Simulation summary

crystal  symmetry  theory  ΔH$_{mix}$ relative to PdO (P42/mmc) and PdSe (P42/mmc) [meV/atom]
Pd$_4$Se$_3$O  I-42m, tetragonal  GGA-PBEsol  77.26